Calculated properties

HSE06//r2SCAN+rVV10 predicts that the removal of one surface atom as SiS(g) on clean p(2×2)-reconstructed Si(100) surface with asymmetric (buckled) dimers after uptake of 10.2 S atoms/nm² (1.18 nm² supercell) (remark: not checked against measurements; a rebuilt layer, which a real surface needn't reach; an upper bound) has a removal energy (at the easiest site found, with any ligands taken from the surface) of 3.41 eV.

rev-vdW-DF2//r2SCAN+rVV10 predicts that the removal of one surface atom as GeH2(g) on Ge(111), each top Ge atom capped by one H, after adsorption of 4.8 H nm⁻² (1.25 nm² supercell) (remark: not checked against measurements; a rebuilt layer, which a real surface needn't reach; an upper bound) has a removal energy (at the easiest site found, with any ligands taken from the surface) of 2.11 eV.

HSE06//r2SCAN+rVV10 gives the removal of one surface atom as SrF2(g) on initially bare tetragonal SrTiO3(001), SrO-ended, after adsorbing 2.5 HF per nm² (1.21 nm² cell) (remark: not checked against measurements; an upper bound) a removal energy (at the easiest site found, with any ligands taken from the surface) of 4.01 eV.

rev-vdW-DF2//r2SCAN+rVV10 gives the removal of one surface atom as SiCl(g) on 4H-SiC(0001)–H (one H per topmost Si) after Cl substitution at 6.1 sites per nm² (0.98 nm² supercell) (remark: not checked against measurements; an upper bound; on the hexagonally stacked one of this polytype's two terraces) a removal energy (at the easiest site found, with any ligands taken from the surface) of 8.96 eV.

RPBE//r2SCAN+rVV10 predicts that the removal of one surface atom as NH3(g) on NH2/H-terminated GaN(10-10) (NH2 on every top Ga, H on every top N) with 4.1 HCl nm⁻² adsorbed (0.99 nm² supercell) (remark: not checked against measurements; an upper bound) has a removal energy (at the easiest site found, with any ligands taken from the surface) of 0.27 eV.

r2SCAN+rVV10 predicts that the removal of one surface atom as CH4(g) on diamond(111), with one H on each top C atom, after adsorbing 13.7 H per nm² (0.88 nm² supercell) (remark: not checked against measurements; a rebuilt layer, which a real surface needn't reach; an upper bound) has a removal energy (at the easiest site found, with any ligands taken from the surface) of 4.08 eV.

rev-vdW-DF2//r2SCAN+rVV10 gives the removal of one surface atom as AuH(g) on gold (100) surface, bare before adsorption, with 3.0 × 10¹⁴ H atoms/cm² adsorbed (1.34 nm² supercell) (remark: not checked against measurements; an upper bound) a removal energy (at the easiest site found, with any ligands taken from the surface) of 2.75 eV.